First-principles data

- NaMnO$_2$ [Pmmn]: r2SCAN+U shear modulus G 71 GPa, Young's modulus 173 GPa
- Cr3Ti2S6 [R-3]: r2SCAN shear modulus G 66 GPa, Young's modulus 158 GPa